{"formula": "trigonal Be2GaTi3 (10-10)", "sg": "No. 164", "case": "7.3 Å thick", "xc": "PBE", "DOS within ~0.2 eV of EF [states/eV per atom]": 1.222}
{"formula": "MoAsI", "sg": "R3m", "case": "sheet, 5 layers", "xc": "PBE+D3(BJ)", "energy of cleavage [J/m²]": 1.17}
{"formula": "monoclinic ZrTiO4 (zirconium titanate)", "sg": "No. 12", "case": "(100)-oriented surface, 10.1 Å thick", "xc": "r²SCAN", "valence band maximum below the vacuum level [eV]": 6.23}
{"formula": "tetragonal Hf2GeSiO8", "sg": "No. 82", "xc": "PBEsol", "calculated band-gap energy [eV]": 4.32}
{"formula": "trigonal InGa7Se8", "sg": "No. 156", "xc": "PBE+D3(BJ)", "lattice parameter a [Å]": 3.809, "lattice parameter c [Å]": 31.99}
{"formula": "AuIn2", "sg": "Fm-3m", "case": "(110) surface, 4.6 Å film", "xc": "r²SCAN", "mean nearest-neighbor separation [Å]": 2.844, "slab thickness between the outermost nuclei [Å]": 2.524, "min. internuclear distance [Å]": 2.844}
{"formula": "hexagonal TaNbC2", "sg": "No. 187", "case": "neutral carbon vacancy defect (next to 2 Nb and 3 Ta), supercell of 48 atoms", "xc": "r²SCAN", "DOS within ~0.4 eV of EF [states/eV per atom]": 0.357}
{"formula": "rhombohedral LiCdO2 (11-20)", "sg": "No. 166", "case": "6.4 Å thick", "xc": "vdW-DF-C09", "calculated band-gap energy [eV]": 0.00}
{"formula": "Hf3SnSe2S6", "case": "nanosheet", "xc": "HSE06", "remark": "doubtful: it includes the strain energy of another functional's geometry", "mixing energy relative to isostructural Sn2SeS3 and Hf2SeS3 sheets [meV/atom]": 38.89}
{"formula": "trigonal HgTe (mercury telluride)", "sg": "No. 154", "case": "(10-10)-oriented surface, 15.1 Å thick", "xc": "LDA", "calculated minimum direct energy gap [eV]": 0.931, "experiment": "bulk HgTe (F-43m): band gap = 0.0 eV (300 K)"}
{"formula": "TiAl", "sg": "C2/m", "case": "(001) surface, 17.3 Å film", "xc": "LDA", "DOS within ~0.2 eV of EF [states/eV per atom]": 0.835}
{"formula": "trigonal PbSiC2 (11-20)", "sg": "No. 156", "case": "8.5 Å thick", "xc": "PBE", "mean nearest-neighbor separation [Å]": 2.002, "slab thickness between the outermost nuclei [Å]": 8.065, "min. internuclear distance [Å]": 1.774}